{"formula": "FeNiGe", "sg": "Pnma", "xc": "PBE", "maximum on-site magnetic moment [Bohr magnetons]": 2.02, "saturation magnetization [T]": 0.00, "abs((N_↑ − N_↓)/(N_↑ + N_↓)) at E_F [%]": 0.0, "energetic preference for ferromagnetism over the lowest-lying alternative ordering [meV per magnetic atom]": -17}